{"formula": "non-crystalline InGaZnO4", "case": "O atom (bonded to 3 In and 1 Ga; 2.92 Å from the defect) at interstitial H (charge -1; as a hydroxyl; nearest metals Zn at 2.4 Å, Zn at 2.5 Å, Zn at 2.6 Å, In at 2.6 Å and Ga at 2.8 Å)", "xc": "HSE06 on r²SCAN geometries", "remark": "such values missed their lab check; a learned potential made the glass; it may ionize in a larger cell; metals trap two of the electrons, and in HSE06 such forms are almost never as stable as charge +1", "¹⁷O quadrupolar coupling constant C_Q [MHz]": 1.91}